First-principles data

Formula, Symmetry, Method, Result
TaNi3Al2, P4/mmm, optPBE-vdW, DOS within ~0.2 eV of E_F 0.692 states/eV per atom
CuGePTe, #160, MS2, DOS within ~0.2 eV of E_F 0.301 states/eV per atom; average band velocity magnitude at E_F 4.265 10⁵ m/s